Simulation summary

[r²SCAN] NiHg4 (Im-3m), (100) surface, ending in half a plane of Hg over Ni: surface energy γ = 0.79 J/m2
[r2SCAN+U] Ba3V2O7 (I4/mmm, #139), (001) facet, BaO-terminated, with VO2 beneath (remark: The ionisation energy lies outside the usual range, so it may be wrong): surface energy γ = 0.32 J/m2
[r²SCAN] L21 LaCu2In, (100) facet, terminated by half a layer of Cu, with LaIn beneath: surface energy γ = 1.02 J/m2
[r²SCAN] LaCo2B2 (I4/mmm), (001) surface, ending in half a plane of La over B: surface energy γ = 1.59 J/m2
[r²SCAN] Y2Ni3PdGa4 (P-4m2, #115), (112) facet, NiGa-terminated, with Y2NiPdGa2 beneath: surface energy γ = 1.33 J/m2
[r²SCAN] Mg3Ru2 (P4_132, #213), (100) facet, Mg-terminated, with Ru beneath: surface energy γ = 1.51 J/m2
[r2SCAN+rVV10] Nb2PS10 (P2_12_12, #18), (001) facet, S-terminated, with 2 S beneath: surface energy γ = 0.12 J/m2
[r²SCAN] NiTi4S8 (C2/m), (20-1) surface, ending in half a plane of Ni over 4 S: surface energy γ = 0.31 J/m2
[r²SCAN] CaBiVO5 (Pbca, #61), (010) facet, Bi-terminated, with O beneath: surface energy γ = 0.86 J/m2
[r2SCAN+rVV10] C12H12Br3N2Sb (P-1, #2), (001) facet, Br-terminated, with HBr beneath: surface energy γ = 0.11 J/m2
[r²SCAN] MnFeAl2 (I4/mmm, #139), (101) facet, terminated by half a layer of Mn, with Al beneath: surface energy γ = 2.02 J/m2
[r²SCAN] hexagonal close-packed Al, (0001) facet, Al-terminated, with Al beneath: surface energy γ = 0.84 J/m2 [expt.: Al (Fm-3m): mean surface energy 1.14 J/m² (in ultra high vacuum or helium)]
[r²SCAN] Ti6CO3N2 (C2/m, #12), (20-1) facet, terminated by half a layer of O, with 3 Ti beneath: surface energy γ = 1.73 J/m2
[r2SCAN+rVV10] Tl2PdSe2 (Pbam, #55), (100) facet, Se-terminated, with Tl beneath: surface energy γ = 0.44 J/m2
[r²SCAN] BaRhRuO6 (P312, #149), (0001) facet, terminated by half a layer of Ba, with 3 O beneath: surface energy γ = 0.76 J/m2
[r²SCAN] BaNb2O6 (Pmma, #51), (100) facet, terminated by half a layer of BaO, with O beneath: surface energy γ = 0.68 J/m2
[r²SCAN] marcasite-type RuP2 (Pnnm), (110) surface, ending in P over P and 2 Ru: surface energy γ = 2.01 J/m2
[r²SCAN] SrCa2O3 (P-3m1, #164), (10-11) facet, terminated by half a layer of Sr, with O beneath: surface energy γ = 1.03 J/m2
[r²SCAN] Ba3P4O13 (P-1, #2), (10-1) facet, Ba-terminated, with Ba and O beneath: surface energy γ = 0.62 J/m2
[r²SCAN] Y3MgZn4 (R-3m, #166), (0001) facet, terminated by half a layer of Mg, with Zn beneath: surface energy γ = 1.19 J/m2
[r2SCAN+U] ZnMn3O7 (R-3, #148), (10-14) facet, terminated by half a layer of O, with O, half a layer of Zn, Mn, half a layer of O and Mn beneath: surface energy γ = 0.97 J/m2
[r2SCAN+rVV10] BaSnSb2 (I4/mcm), (100) surface, ending in Sb over BaSn: surface energy γ = 0.59 J/m2
[r²SCAN] PuPd (Pnma), (001) surface, ending in PuPd over PuPd: surface energy γ = 1.04 J/m2
[r2SCAN+rVV10] rock-salt SnSe (Fm-3m, #225), (100) facet, SnSe-terminated, with SnSe beneath: surface energy γ = 0.33 J/m2